C14 Os₂Hf / r2SCAN meta-GGA / DOS(EF) (with SOC) 0.77 per eV per atom / E_coh with spin-orbit coupling 7.67 eV per atom
Ti6NbSb (space group Amm2) / r2SCAN meta-GGA / DOS(EF) (with SOC) 0.80 per eV per atom